DFT results

formula & space group & system & method & remark & result \\
\hline
CaMg$_{4}$Ge$_{3}$ & P4/mmm & - & WC & - & V/N 22.1 Å³/atom \\
Ti$_{2}$C (dititanium carbide) & I4$_{1}$/amd & $\mathrm{Cu_{Ti}}$ center, sublattice concentration 1/16 & HSE06 & doubtful: it includes the strain energy of another functional's geometry & substitutional energy 3.22 eV \\
LaCuS$_{2}$ & P3m1 & (11$\bar{2}$0) slab, slab thickness = 10.1 Å & HSE06 & - & theoretical E$_{g}$ 2.57 eV \\
RhGaSb & F$\bar{4}$3m & (110) slab, slab thickness = 6.5 Å & PBEsol & - & specific surface energy 1.01 J m-2 \\
Ag$_{6}$TeO$_{6}$ (silver orthotellurate) & R$\bar{3}$ & - & PBEsol & - & C44 24.02 GPa; ν (Hill average) 0.386; longitudinal sound velocity v$_{l}$ (polycrystalline) 3.398 km/s; polycrystalline shear wave velocity 1.463 km/s; Θ$_{D}$ (elastic) 203.8 K \\
Y2Rh2Zn & Immm & (100) surface, 10.2 Å film & r²SCAN & - & nearest-neighbor distance averaged over all atoms 2.636 Å; film thickness t from the outermost nuclear positions 8.249 Å; min. internuclear distance 2.490 Å \\
MoRu$_{2}$Co & P$\bar{6}$m2 & (11$\bar{2}$0) slab, slab thickness = 8.1 Å & WC & - & magnetic moment per atom 0.55 μ_B/atom \\
Ni$_{5}$Si & Pmmn & - & r²SCAN & - & unit-cell edge length a 3.485 Å; cell parameter along the b axis 7.345 Å; length of lattice vector c 4.895 Å \\
Ni$_{5}$SiSe$_{2}$ & I4/mmm & freestanding sheet, 3-layer slab & HSEsol & - & workfunction 4.94 eV \\
BaCuBi & P$\bar{6}$m2 & neutral $\mathrm{Bi_{Cu}}$ center, 24-site supercell, all Δμ = 0 relative to the elemental phases & r²SCAN & - & formation energy E$_{f}$ 0.15 eV \\
MgScGa & P31m & $\mathrm{Cd_{Ga}}$ center (next to 6 Mg and 3 Sc), sublattice concentration 1/9 & r²SCAN+SOC & - & substitutional energy 0.73 eV \\
ScB$_{2}$C & Pmma & $\mathrm{N_{C}}$ center, sublattice concentration 1/8 & PBEsol & - & density of states N(E) averaged over approximately E$_{F}$ ± 0.4 eV 0.247 states/eV per atom \\
Rb$_{2}$CdPb & Cmcm & - & HSE06 & - & density ρ 4.621 g/cm3; nearest-neighbor distance averaged over all atoms 3.403 Å; unit-cell edge length a 11.62 Å; cell parameter along the b axis 8.855 Å; length of lattice vector c 6.855 Å; average distance from Rb to its 15 nearest neighbors 4.245 Å \\
Ba6Ni5O15 & R32 & As substituting for Ni (site 2 of 3), 1 in 5 & r²SCAN+rVV10 & - & theoretical maximum gap around the Fermi energy 0.597 eV; theoretical energy gap between occupied and unoccupied states 0.000 eV \\
Ti$_{5}$RhPd$_{4}$ & P4/mmm & $\mathrm{W_{Ti}}$ center (site 3 of 3), sublattice concentration 1/20 & r²SCAN & - & substitutional energy 1.51 eV \\
MnFeSi$_{2}$ & P4/mmm & neutral $\mathrm{Mn_{Fe}}$ center, simulation box of 32 atoms & PBEsol+DMFT & - & largest screened d-shell local moment in the paramagnetic phase 1.022 Bohr magnetons; maximum instantaneous local moment of a d shell 2.039 Bohr magnetons \\
La$_{6}$Sc$_{3}$Pd$_{2}$Ir$_{10}$Sb$_{9}$ & C222 & dopants on nearby sites & optPBE-vdW & doubtful: it includes the strain energy of another functional's geometry & energy change ΔE on forming the pair from isolated defects -0.064 eV \\
Sc$_{4}$AgIn$_{2}$Ga & R$\bar{3}$m & (10$\bar{1}$0) slab, slab thickness = 7.0 Å & r²SCAN & - & workfunction 3.65 eV \\
Fe$_{3}$Ga & - & slab cut parallel to the (10$\bar{1}$0) plane, roughly 13 angstroms thick & PBEsol & - & unit-cell edge length a 4.110 Å; cell parameter along the b axis 5.094 Å; nearest-neighbor distance averaged over all atoms 2.443 Å; height difference Δz between the highest and lowest atoms 11.79 Å \\
YTaCo$_{4}$B$_{4}$ & P4/mmm & - & mBEEF & - & density of states N(E) averaged over approximately E$_{F}$ ± 0.4 eV 0.462 states/eV per atom \\
MnB$_{2}$TiO$_{6}$ & R$\bar{3}$ & $\mathrm{Al_{B}}$ center, doped with 7.14% aluminum & AK13 & - & cell spin magnetic moment 35 Bohr magnetons; maximum spin magnetic moment on a single atom 4.663 Bohr magnetons \\
NiC2N2Se2 & C2/m & - & HSE06 & - & magnetic moment per atom 0.29 μ_B/atom \\
tetragonal scheelite BiVO4 & I41/a & Ag substituting for V, 1 in 4 & r²SCAN & - & length of lattice vector c 11.57 Å; average distance from the impurity site to the 4 nearest atoms 2.089 Å; change in cell volume per atom 1.254 % \\
KHg$_{4}$As$_{3}$ & P4/mmm & - & SevenNet-l3i5 (machine-learned potential) & doubtful: it relaxed to a cell whose proportions differ from the given one's by over 8% & maximum phonon frequency at Γ (simulation cell) 172.7 cm^-1 \\
AlB$_{3}$P$_{3}$As & Pm & neutral $\mathrm{v_{B}}$ center (next to 4 P), 32-site supercell, all Δμ = 0 relative to the elemental phases & MACE-MPA-0 (machine-learned potential) & - & formation energy E$_{f}$ 1.62 eV \\
Sc$_{5}$GeS$_{5}$ & C2/m & - & LDA & doubtful: it includes the strain energy of another functional's geometry & E$_{form}$ -1.92 eV per atom \\
TiMnAl$_{2}$ & P4/mmm & (110) slab, slab thickness = 3.9 Å & PBEsol & - & magnetic moment per atom 0.79 μ_B/atom \\
SrAg$_{8}$Ga$_{4}$ & P$\bar{1}$ & - & LDA & - & density of states N(E) averaged over approximately E$_{F}$ ± 0.4 eV 0.312 states/eV per atom \\
TiW$_{2}$AlC$_{2}$ & P6$_{3}$/mmc & $\mathrm{Ga_{Al}}$ center, sublattice concentration 1/8 & r²SCAN & - & density of states N(E) averaged over approximately E$_{F}$ ± 0.4 eV 0.409 states/eV per atom \\
Li$_{2}$CaI$_{4}$ & C2/m & (110) slab, slab thickness = 13.0 Å & LDA & - & valence band maximum below the vacuum level 6.65 eV \\
Hf$_{3}$NbAl$_{2}$ & P$\bar{3}$m1 & (11$\bar{2}$0) slab, slab thickness = 9.5 Å & PBEsol & - & workfunction 4.40 eV \\
ordered Ba$_{0.25}$Sr$_{0.75}$O & Cmmm & $\mathrm{Y_{Ba}}$ center, sublattice concentration 1/4 & BEEF-vdW & - & substitutional energy -0.49 eV \\